Compound, Space group, Functional, Result
Ge2SiAs3, C2/m, r²SCAN+rVV10, rate of change of the band gap with pressure -238 meV/GPa; calculated band gap volume deformation potential 5.29 eV; calculated rate of change of the minimum vertical gap with the natural logarithm of volume 5.34 eV; bulk modulus B 22.2 GPa
ScCo2Al, Pmma, r2SCAN meta-GGA, Sc 3d electron count per atom (filled states) 1.9; occupied Sc 3d band center relative to the Fermi level -2.08 eV; Co 3d electron count per atom (filled states) 7.8; occupied Co 3d band center relative to the Fermi level -2.72 eV; Al 3p electron count per atom (filled states) 2.6; occupied Al 3p band center relative to the Fermi level -2.98 eV
SrRhSn3, I4mm, r2SCAN meta-GGA, enthalpy of formation -0.59 eV per atom
NiCo5Te8, F-43m, r2SCAN meta-GGA, enthalpy of formation -0.13 eV per atom
Fe2Pt3Ag, P4/mmm, r2SCAN meta-GGA, logarithmic derivative of the magnetic moment with respect to volume 0.45; bulk modulus B 191 GPa
Th2OsBr2, R-3m, r²SCAN+rVV10, DOS at EF with SOC 0.24 per eV per atom
SrCo4Ge6, I-42m, r2SCAN meta-GGA, density of states at the Fermi level 0.37 per eV per atom
SrLaIn6, Pmm2, r2SCAN meta-GGA, La 5d electron count per atom (filled states) 2.3; occupied La 5d band center relative to the Fermi level -1.96 eV; La 4f electron count per atom (filled states) 0.2; occupied La 4f band center relative to the Fermi level -1.10 eV; In 5s electron count per atom (filled states) 1.2; occupied In 5s band center relative to the Fermi level -5.25 eV
YNiCu4, P-6m2, r2SCAN meta-GGA, C11 199 GPa; C12 96.9 GPa; C13 91.9 GPa; C33 237 GPa; C44 52.5 GPa
Cs5Br2Cl3, C2/m, r²SCAN+rVV10, energy spacing of the two uppermost valence bands 0.00 eV
Li2Ga, Cmcm, r2SCAN meta-GGA, wavelength at the reflectance minimum 700 nm; reflectance at the dip 38 %
LaCuIn5, P4/mmm, r2SCAN meta-GGA, σ_abs/V for a small spherical nanoparticle in water at λ = 400–700 nm 15 μm²/μm³; σ_abs/V for a small spherical nanoparticle in water at λ = 700–1350 nm 3.5 μm²/μm³
Tl3AmSe3, P21/m, r²SCAN+rVV10, Tl 6s electron count per atom (filled states) 1.8; occupied Tl 6s band center relative to the Fermi level -4.97 eV; Tl 6p electron count per atom (filled states) 1.0; Am 6d electron count per atom (filled states) 2.0; Am 5f electron count per atom (filled states) 6.5; occupied Am 5f band center relative to the Fermi level -0.77 eV
Zr2AsPS2, Imm2, r2SCAN meta-GGA, Zr 4d partial density of states at the Fermi level per eV per Zr atom 0.29; As 4s partial density of states at the Fermi level per eV per As atom 0.005; As 4p partial density of states at the Fermi level per eV per As atom 0.16; P 3p partial density of states at the Fermi level per eV per P atom 0.12; S 3p partial density of states at the Fermi level per eV per S atom 0.062
SrNiBi2, P4/nmm, r²SCAN+rVV10, mean atomic volume 27.1 Å^3/atom
YCrTiO5, Pbam, r²SCAN+U shifted to the HSE06 gap, direct optical absorption onset E_onset at 1 μm⁻¹ 4.21 eV; calculated onset–gap separation (E_onset − E_gap) 0.21 eV; direct optical absorption onset E_onset at 10 μm⁻¹ 4.51 eV; coefficient of direct absorption for 589 nm light 0.00 per μm; photovoltaic efficiency limit of a 0.5 μm film from direct optical transitions 0.0 %
BaCa2Si2, P21/m, r2SCAN meta-GGA, absorptance averaged over the solar spectrum in the opaque limit 57 %; visible transmittance T_vis at a film thickness of 10 nm 26 %; spectral extent of optical hyperbolicity 0.25 eV; absorptive part ε2 of the interband dielectric function averaged from 800 to 2500 nm 5.3
La2Pd6Au, P-3m1, r2SCAN meta-GGA, density of states at the Fermi level 0.24 per eV per atom
CaNiO3, P63mc, r²SCAN+U shifted to the HSE06 gap, refractive index at 589 nm (E ⊥ c) 2.48; c-axis refractive index at 589 nm 2.80
Fe4CoGa2, R-3m, r2SCAN meta-GGA, dNN(Fe–Fe) 2.36 Å; first-neighbor distance r(Fe–Co) 2.40 Å; first-neighbor distance r(Fe–Ga) 2.51 Å
TlAuCl4, C2/c, r²SCAN+rVV10, rigidity modulus 6.1 GPa; E-modulus 16.6 GPa; ν 0.35; ρ 5.56 g/cc; bulk modulus B 19.0 GPa; elastic anisotropy (universal index) 1.5
LiTlHfCl6, P-31c, r²SCAN+rVV10, electric field gradient (EFG) Vzz at hafnium nuclei -1.45 ×10²¹ V/m²; (Vxx − Vyy)/Vzz at the Hf site 0.00; magnitude of e²qQ/h at the Hf site 118 MHz; highest-frequency Hf NQR line 25.4 MHz; electric field gradient (EFG) Vzz at chlorine nuclei 6.27 ×10²¹ V/m²; (Vxx − Vyy)/Vzz at the Cl site 0.33
Cs2UI2Cl4, I4/mmm, r²SCAN+U, mean atoms-in-molecules (AIM) basin volume for Cs 42.0 Å3; mean atoms-in-molecules (AIM) basin volume for U 19.6 Å3; mean atoms-in-molecules (AIM) basin volume for I 53.1 Å3; mean atoms-in-molecules (AIM) basin volume for Cl 36.9 Å3
GdY2Mg3ZnGa2, Amm2, r2SCAN meta-GGA, magnitude of e²qQ/h at the Ga site 18.2 MHz; highest-frequency Ga NQR line 9.10 MHz
NaAgZrCl6, P-31c, r²SCAN+rVV10, electric field gradient (EFG) Vzz at zirconium nuclei -0.65 ×10²¹ V/m²; (Vxx − Vyy)/Vzz at the Zr site 0.00; magnitude of e²qQ/h at the Zr site 2.77 MHz; highest-frequency Zr NQR line 0.832 MHz; electric field gradient (EFG) Vzz at chlorine nuclei -5.72 ×10²¹ V/m²; (Vxx − Vyy)/Vzz at the Cl site 0.77
Ca2ZrS4, Pbam, r²SCAN shifted to the HSE06 gap, "n (E ∥ a, λ = 589 nm) 2.61; refractive index along the b axis at 589 nm 2.61; c-axis refractive index at 589 nm 2.78"
Sc3P2Se, P63/mmc, r2SCAN meta-GGA, Sc 3d partial density of states at the Fermi level per eV per Sc atom 0.44; P 3p partial density of states at the Fermi level per eV per P atom 0.035; Se 4p partial density of states at the Fermi level per eV per Se atom 0.030
Ba3CuAu2, Pnma, r2SCAN meta-GGA, intraband plasma frequency 1.93 eV; √⟨v_F²⟩ 2.52 ×10⁵ m/s; ρ0 × λ 36.0 ×10⁻¹⁶ Ω m²; minimum unscreened plasma frequency 1.51 eV; largest intraband plasma frequency 2.40 eV; resistivity–mean free path product along the best axis 26.3 ×10⁻¹⁶ Ω m²
Mg3ZrRh4, P4/mmm, r2SCAN meta-GGA, first-neighbor distance r(Mg–Rh) 2.71 Å; first-neighbor distance r(Zr–Rh) 2.72 Å
Ag7In2Ga2, C2/m, r2SCAN meta-GGA, mean atoms-in-molecules (AIM) basin volume for Ag 18.3 Å3; mean atoms-in-molecules (AIM) basin volume for In 21.0 Å3; mean atoms-in-molecules (AIM) basin volume for Ga 18.1 Å3
ZrTi2Pd3, P4/mmm, r2SCAN meta-GGA, highest spin moment in any atom-centred sphere 0.65 μB
Ni3Ir2Pt2, C2/m, r2SCAN meta-GGA, C44 123 GPa; C55 78.3 GPa; C66 151 GPa; C15 -7.7 GPa; C25 2.3 GPa; C35 49.9 GPa